NbIr2Sn2Sb (P3m1, trigonal) | r²SCAN | net moment 0.0 μB per atom
Na2LiBe3As3 (C2, monoclinic) | r2SCAN+rVV10 | net moment 0.0 μB per atom
potassium tetrafluoroaurate (I4/mcm, tetragonal) | r²SCAN | net moment 0.0 μB per atom
Au5S2Br (Cmme, orthorhombic) | r2SCAN+rVV10 | net moment 0.0 μB per atom
GdHg5 (P6_322, hexagonal) | r²SCAN | net moment 0.0 μB per atom
Rb3LuBr6 (R-3c, rhombohedral) | r2SCAN+rVV10 | net moment 0.0 μB per atom
LuCo3Si2 (P6/mmm, hexagonal) | PBE | net moment 0.0 μB per atom
Ca2BeF6 (C2, monoclinic) | HSE06 | net moment 0.0 μB per atom
Hg3O2Cl2 (I2_13, cubic) | r2SCAN+rVV10 | net moment 0.0 μB per atom
Li2VTeO6 (P1, triclinic) | r2SCAN+U | net moment 0.0 μB per atom
copper germanate (P4/m, tetragonal) | r²SCAN | net moment 0.0 μB per atom
CsBa2Fe2F11 (I4/mmm, tetragonal) | r2SCAN+U | net moment 0.0 μB per atom
Na4SnTe4 (P-42_1c, tetragonal) | PBE | net moment 0.0 μB per atom
Ta3Ga2 (P4/mbm, tetragonal) | r²SCAN | net moment 0.0 μB per atom
Ag3Cu3Au2S4 (R-3m, rhombohedral) | r2SCANh | net moment 0.0 μB per atom
Li2VBr4 (Cmmm) | r2SCAN+U | net moment 0.0 μB per atom